O₈U₃ (Cmmm), C222 before optimization by HSE06 hybrid DFT (remark: doubtful: it includes the strain energy of another functional's geometry) => relative total energy (Cmmm phase taken as zero) 0.02 meV per atom